DFT results

| crystal | system | method | remark | result |
|---|---|---|---|---|
| Zr at the coincidence interface of Cu(111) with Ta-terminated rock-salt TaN(111) | one solute atom per 0.72 nm², matched at 13:9 surface cells, rotated by 13.9°, TaN strained by -2.3% and -2.3% | DFT (PBEsol) | the same calculation in r2SCAN missed its lab check; an idealized interface, with no sites tried inside the TaN; the partner has distorted; the conductor would break within itself first | Rice-Wang strengthening energy per solute atom (positive = strengthening, negative = embrittling), solute remaining on the Cu surface 0.06 eV |
| Ge substituting for Ru at the Σ3 (111)[1-10] symmetric tilt grain boundary in RuAl with the CsCl structure | solute concentration at the boundary of 1 atom/0.62 nm² | RPBE | not checked against measurements; may depend strongly on the coverage; the fracture surfaces are metastable | ΔW_sep per solute atom (Rice-Wang), solute at the most stable site of either fracture surface, negative for embrittlement -2.42 eV |
| Ta on the Sc sublattice at the Σ3 (112)[1-10] symmetric tilt GB of Cu3Au-structured Al₃Sc | solute concentration at the boundary of 1 atom/1.64 nm² | DFT (PBEsol) | not checked against measurements; the cut leaves faces that lie above the crystal's plain ones | ΔW_sep per solute atom (Rice-Wang), solute at the most stable site of either fracture surface, negative for embrittlement -0.03 eV |
| Ni at the Σ17 (530)[001] symmetric tilt boundary in bcc Mo | solute concentration at the boundary of 1 atom/0.87 nm² | RPBE | only its sign in r2SCAN was checked against measurements | ΔW_sep per solute atom (Rice-Wang), solute at the most stable site of either fracture surface, negative for embrittlement -0.34 eV |